{"formula": "bare, unpassivated (110) RuAl", "case": "surface Ru atom (bonded to 6 Al and 4 Ru, and to Cl and Al of the adsorbate; 0.1 Å above the adsorbate-free surface's top heavy atom; one of 2 alike) beside intact adsorbed AlMeCl2, θ = 1.00 nm⁻²", "xc": "PBEsol ΔSCF on r2SCAN+rVV10 geometries", "remark": "its lab check passed, but had no case like this; at best metastable, as a reacted form is lower", "Ru 3d5/2 binding energy shift relative to the substrate peak [eV]": 0.14}